Computed values

| Formula | Space group | Case | Method | Result |
|---|---|---|---|---|
| Pb3 S1 Se2 | C2/c, No. 15 | (010) surface, 12.8 Å film | r²SCAN | ⟨d_NN⟩ 2.819 Å; geometric slab thickness excluding atomic radii 10.95 Å; shortest interatomic contact 2.755 Å |
| Hf2PtAu | - | (001) film, about 13 Å thick (on the ordered crystal's own axes), with Sc for the outermost Hf | GGA-PBEsol | ⟨d_NN⟩ 2.724 Å; distance between the outermost atomic planes 11.33 Å; shortest interatomic distance between a substituted site and the remainder of the film 2.683 Å |